Task: estimate the GGA-PBEsol result for w-boron arsenide.
Answer: theoretical smallest direct gap 2.138 eV
Measurements on BAs (F-43m) find a smallest direct gap of 4.12 eV (298 K, ellipsometry).

Task: estimate the r2SCAN meta-GGA result for a two-dimensional structure of Ga3As2N.
Answer: theoretical band gap 0.65 eV